Computed values

Q: What does scalar-relativistic LDA give for an isolated pair of neutral H and Rh atoms (lowest electronic state found, relative to the separate atoms) (remark: not checked against measurements)?
A: The interaction potential at an internuclear distance of 0.25 Å is 590.5 eV, the interaction potential at an internuclear distance of 0.3 Å is 405.7 eV, the interaction potential at an internuclear distance of 0.35 Å is 285.8 eV, the interaction potential at an internuclear distance of 0.4 Å is 203.5 eV, the interaction potential at an internuclear distance of 0.45 Å is 145.9 eV and the interaction potential at an internuclear distance of 0.5 Å is 105.5 eV.

Q: What does scalar-relativistic ωB97M-V give for an isolated V⁰–Ag⁰ atom pair (lowest-lying state found, measured from the free-atom dissociation limit) (remark: not checked against measurements)?
A: The interaction potential at an internuclear distance of 1.2 Å is 52.34 eV, the interaction potential at an internuclear distance of 1.3 Å is 34.26 eV, the interaction potential at an internuclear distance of 1.4 Å is 22.39 eV, the interaction potential at an internuclear distance of 1.5 Å is 14.55 eV, the interaction potential at an internuclear distance of 1.6 Å is 9.409 eV and the interaction potential at an internuclear distance of 1.8 Å is 3.568 eV.

Task: estimate the scalar-relativistic ωB97M-V result for an isolated pair of neutral Cl and Ta atoms (lowest electronic state found, relative to the separate atoms) (remark: not checked against measurements; lacks spin-orbit coupling, which matters here).
Answer: interaction potential at an internuclear distance of 1 Å 131.2 eV, interaction potential at an internuclear distance of 1.1 Å 85.09 eV, interaction potential at an internuclear distance of 1.2 Å 54.49 eV, interaction potential at an internuclear distance of 1.3 Å 34.18 eV, interaction potential at an internuclear distance of 1.4 Å 20.76 eV and interaction potential at an internuclear distance of 1.5 Å 11.74 eV

Task: estimate the scalar-relativistic LDA result for an isolated K⁰–Ru⁰ atom pair (lowest-lying state found, measured from the free-atom dissociation limit) (remark: not checked against measurements).
Answer: interaction potential at an internuclear distance of 0.25 Å 8823.5 eV, interaction potential at an internuclear distance of 0.3 Å 5859.5 eV, interaction potential at an internuclear distance of 0.35 Å 4028.9 eV, interaction potential at an internuclear distance of 0.4 Å 2792.3 eV, interaction potential at an internuclear distance of 0.45 Å 2001.9 eV and interaction potential at an internuclear distance of 0.5 Å 1475.1 eV

Q: What does scalar-relativistic LDA give for an isolated S⁰–Pt⁰ atom pair (lowest-lying state found, measured from the free-atom dissociation limit) (remark: not checked against measurements; lacks spin-orbit coupling, which matters here)?
A: The interaction potential at an internuclear distance of 1.6 Å is -0.327 eV, the interaction potential at an internuclear distance of 1.8 Å is -4.838 eV and the interaction potential at an internuclear distance of 2 Å is -5.876 eV.

Q: What does scalar-relativistic ωB97M-V give for an isolated O⁰–Au⁰ atom pair (lowest-lying state found, measured from the free-atom dissociation limit) (remark: not checked against measurements)?
A: The interaction potential at an internuclear distance of 0.5 Å is 963.1 eV, the interaction potential at an internuclear distance of 0.6 Å is 525.3 eV, the interaction potential at an internuclear distance of 0.7 Å is 295.3 eV, the interaction potential at an internuclear distance of 0.8 Å is 171.8 eV, the interaction potential at an internuclear distance of 0.9 Å is 102.1 eV and the interaction potential at an internuclear distance of 1 Å is 60.75 eV.

Q: What does scalar-relativistic Hartree-Fock give for an isolated Ne⁰–Hf⁰ atom pair (lowest-lying state found, measured from the free-atom dissociation limit) (remark: not checked against measurements)?
A: The interaction potential at an internuclear distance of 0.25 Å is 6885.3 eV, the interaction potential at an internuclear distance of 0.3 Å is 4441.1 eV, the interaction potential at an internuclear distance of 0.35 Å is 2940.6 eV, the interaction potential at an internuclear distance of 0.4 Å is 2022.0 eV, the interaction potential at an internuclear distance of 0.45 Å is 1438.3 eV and the interaction potential at an internuclear distance of 0.5 Å is 1047.0 eV.

Task: estimate the scalar-relativistic r2SCAN result for an isolated Mo⁰–Bi⁰ atom pair (lowest-lying state found, measured from the free-atom dissociation limit) (remark: not checked against measurements; lacks spin-orbit coupling, which matters here).
Answer: interaction potential at an internuclear distance of 1.2 Å 134.4 eV, interaction potential at an internuclear distance of 1.3 Å 91.04 eV, interaction potential at an internuclear distance of 1.4 Å 62.13 eV, interaction potential at an internuclear distance of 1.5 Å 42.04 eV, interaction potential at an internuclear distance of 1.6 Å 28.12 eV and interaction potential at an internuclear distance of 1.8 Å 11.22 eV

Task: estimate the scalar-relativistic Hartree-Fock result for an isolated Ne⁰–Cs⁰ atom pair (lowest-lying state found, measured from the free-atom dissociation limit) (remark: not checked against measurements; the basis may hold a barely bound electron too tightly).
Answer: interaction potential at an internuclear distance of 0.35 Å 2789.6 eV

Task: estimate the scalar-relativistic Hartree-Fock result for an isolated Sr⁰–Y⁰ atom pair (lowest-lying state found, measured from the free-atom dissociation limit) (remark: not checked against measurements).
Answer: interaction potential at an internuclear distance of 2.2 Å 4.436 eV, interaction potential at an internuclear distance of 2.4 Å 2.540 eV, interaction potential at an internuclear distance of 2.6 Å 1.379 eV, interaction potential at an internuclear distance of 2.8 Å 0.618 eV and interaction potential at an internuclear distance of 3 Å 0.145 eV

Task: estimate the scalar-relativistic PBE0 result for an isolated N⁰–Fe⁰ atom pair (lowest-lying state found, measured from the free-atom dissociation limit) (remark: not checked against measurements).
Answer: interaction potential at an internuclear distance of 0.125 Å 8952.0 eV, interaction potential at an internuclear distance of 0.15 Å 6507.6 eV, interaction potential at an internuclear distance of 0.2 Å 3712.4 eV, interaction potential at an internuclear distance of 0.25 Å 2286.2 eV, interaction potential at an internuclear distance of 0.3 Å 1503.4 eV and interaction potential at an internuclear distance of 0.35 Å 1042.6 eV

Task: estimate the scalar-relativistic MP2 result for an isolated Mn⁰–Ir⁰ atom pair (lowest-lying state found, measured from the free-atom dissociation limit) (remark: not checked against measurements; lacks spin-orbit coupling, which matters here; far from CCSD(T), as second order isn't enough).
Answer: interaction potential at an internuclear distance of 1.4 Å 13.73 eV, interaction potential at an internuclear distance of 1.5 Å 6.871 eV and interaction potential at an internuclear distance of 1.6 Å 2.771 eV

Q: What does scalar-relativistic Hartree-Fock give for a homonuclear pair of neutral tellurium atoms in isolation (lowest-lying state found, measured from the free-atom dissociation limit) (remark: not checked against measurements)?
A: The interaction potential at an internuclear distance of 1.4 Å is 65.40 eV, the interaction potential at an internuclear distance of 1.5 Å is 44.90 eV, the interaction potential at an internuclear distance of 1.6 Å is 30.50 eV, the interaction potential at an internuclear distance of 1.8 Å is 13.03 eV, the interaction potential at an internuclear distance of 2 Å is 4.460 eV and the interaction potential at an internuclear distance of 2.2 Å is 0.612 eV.

Task: estimate the scalar-relativistic MP2 result for an isolated He⁰–Sb⁰ atom pair (lowest-lying state found, measured from the free-atom dissociation limit) (remark: not checked against measurements).
Answer: interaction potential at an internuclear distance of 0.8 Å 58.19 eV, interaction potential at an internuclear distance of 0.9 Å 37.08 eV, interaction potential at an internuclear distance of 1 Å 23.86 eV, interaction potential at an internuclear distance of 1.1 Å 15.62 eV, interaction potential at an internuclear distance of 1.2 Å 10.50 eV and interaction potential at an internuclear distance of 1.3 Å 7.311 eV

Task: estimate the scalar-relativistic CCSD(T) result for an isolated pair of neutral P and Rb atoms (lowest electronic state found, relative to the separate atoms) (remark: not checked against measurements).
Answer: interaction potential at an internuclear distance of 1.8 Å 5.267 eV, interaction potential at an internuclear distance of 2 Å 2.629 eV, interaction potential at an internuclear distance of 2.2 Å 1.326 eV, interaction potential at an internuclear distance of 2.4 Å 0.226 eV and interaction potential at an internuclear distance of 2.6 Å -0.436 eV

Task: estimate the scalar-relativistic PBE0 result for an isolated pair of neutral Be and Hf atoms (lowest electronic state found, relative to the separate atoms) (remark: not checked against measurements; lacks spin-orbit coupling, which matters here).
Answer: interaction potential at an internuclear distance of 1.3 Å 9.788 eV, interaction potential at an internuclear distance of 1.4 Å 6.691 eV, interaction potential at an internuclear distance of 1.5 Å 4.663 eV, interaction potential at an internuclear distance of 1.6 Å 3.271 eV, interaction potential at an internuclear distance of 1.8 Å 1.364 eV and interaction potential at an internuclear distance of 2 Å 0.006 eV

Task: estimate the scalar-relativistic MP2 result for an isolated Mg⁰–Br⁰ atom pair (lowest-lying state found, measured from the free-atom dissociation limit) (remark: not checked against measurements).
Answer: interaction potential at an internuclear distance of 0.2 Å 8042.3 eV, interaction potential at an internuclear distance of 0.25 Å 5049.5 eV, interaction potential at an internuclear distance of 0.3 Å 3304.4 eV, interaction potential at an internuclear distance of 0.35 Å 2243.1 eV, interaction potential at an internuclear distance of 0.4 Å 1580.8 eV and interaction potential at an internuclear distance of 0.45 Å 1154.6 eV

Task: estimate the scalar-relativistic PBE0 result for an isolated pair of neutral K and Mo atoms (lowest electronic state found, relative to the separate atoms) (remark: not checked against measurements).
Answer: interaction potential at an internuclear distance of 2 Å 3.101 eV, interaction potential at an internuclear distance of 2.2 Å 1.612 eV, interaction potential at an internuclear distance of 2.4 Å 0.721 eV, interaction potential at an internuclear distance of 2.6 Å 0.143 eV, interaction potential at an internuclear distance of 2.8 Å -0.223 eV and interaction potential at an internuclear distance of 3 Å -0.437 eV

Q: What does scalar-relativistic ωB97M-V give for an isolated He⁰–Pt⁰ atom pair (lowest-lying state found, measured from the free-atom dissociation limit) (remark: not checked against measurements; lacks spin-orbit coupling, which matters here)?
A: The interaction potential at an internuclear distance of 1.2 Å is 5.101 eV, the interaction potential at an internuclear distance of 1.3 Å is 2.809 eV, the interaction potential at an internuclear distance of 1.4 Å is 1.530 eV, the interaction potential at an internuclear distance of 1.5 Å is 0.840 eV, the interaction potential at an internuclear distance of 1.6 Å is 0.488 eV and the interaction potential at an internuclear distance of 1.8 Å is 0.253 eV.

Task: estimate the scalar-relativistic r2SCAN result for an isolated H⁰–Cu⁰ atom pair (lowest-lying state found, measured from the free-atom dissociation limit) (remark: not checked against measurements).
Answer: interaction potential at an internuclear distance of 0.25 Å 398.3 eV, interaction potential at an internuclear distance of 0.3 Å 255.0 eV, interaction potential at an internuclear distance of 0.35 Å 168.4 eV, interaction potential at an internuclear distance of 0.4 Å 114.5 eV, interaction potential at an internuclear distance of 0.45 Å 79.86 eV and interaction potential at an internuclear distance of 0.5 Å 56.88 eV

Q: What does scalar-relativistic CCSD(T) give for an isolated pair of neutral Co and Hf atoms (lowest electronic state found, relative to the separate atoms) (remark: not checked against measurements)?
A: The interaction potential at an internuclear distance of 0.3 Å is 10609.6 eV, the interaction potential at an internuclear distance of 0.35 Å is 7019.4 eV, the interaction potential at an internuclear distance of 0.4 Å is 4727.5 eV, the interaction potential at an internuclear distance of 0.8 Å is 372.1 eV and the interaction potential at an internuclear distance of 0.9 Å is 210.3 eV.

Task: estimate the scalar-relativistic Hartree-Fock result for an isolated Zn⁰–W⁰ atom pair (lowest-lying state found, measured from the free-atom dissociation limit) (remark: not checked against measurements; lacks spin-orbit coupling, which matters here).
Answer: interaction potential at an internuclear distance of 1 Å 164.0 eV, interaction potential at an internuclear distance of 1.1 Å 105.1 eV, interaction potential at an internuclear distance of 1.2 Å 68.79 eV, interaction potential at an internuclear distance of 1.3 Å 46.01 eV, interaction potential at an internuclear distance of 1.4 Å 31.57 eV and interaction potential at an internuclear distance of 1.5 Å 21.62 eV

Task: estimate the scalar-relativistic PBE0 result for an isolated Sr⁰–La⁰ atom pair (lowest-lying state found, measured from the free-atom dissociation limit) (remark: not checked against measurements).
Answer: interaction potential at an internuclear distance of 0.35 Å 8255.6 eV, interaction potential at an internuclear distance of 0.4 Å 5645.7 eV, interaction potential at an internuclear distance of 0.45 Å 4036.7 eV, interaction potential at an internuclear distance of 0.5 Å 2991.5 eV, interaction potential at an internuclear distance of 0.6 Å 1726.4 eV and interaction potential at an internuclear distance of 0.7 Å 1011.2 eV

Q: What does scalar-relativistic ωB97M-V give for an isolated F⁰–Cu⁰ atom pair (lowest-lying state found, measured from the free-atom dissociation limit) (remark: not checked against measurements)?
A: The interaction potential at an internuclear distance of 1 Å is 29.75 eV, the interaction potential at an internuclear distance of 1.1 Å is 15.18 eV, the interaction potential at an internuclear distance of 1.2 Å is 6.399 eV, the interaction potential at an internuclear distance of 1.3 Å is 1.251 eV, the interaction potential at an internuclear distance of 1.4 Å is -1.667 eV and the interaction potential at an internuclear distance of 1.5 Å is -3.236 eV.